Simulation summary

Task: estimate the PET-MAD-S 1.6 (machine-learned potential) result for Al2Sc3InN6 (space group Cm).
Answer: VRH shear modulus G 80.89 GPa, modulus of elasticity (Hill average) 209.4 GPa, Poisson's ratio νH in the Hill approximation 0.295, polycrystalline P-wave velocity 7.996 km s⁻¹, shear sound speed (polycrystalline) 4.314 km s⁻¹ and Debye characteristic temperature from elastic data 620.3 K

Task: estimate the PET-OMAD-S (machine-learned potential) result for SnZnN2 (space group F-43m).
Answer: VRH shear modulus G 59.68 GPa, modulus of elasticity (Hill average) 156.0 GPa, highest Γ-point phonon frequency of the simulation cell 613.1 1/cm and total energy with respect to the R3m-ordered phase 7.713 meV/atom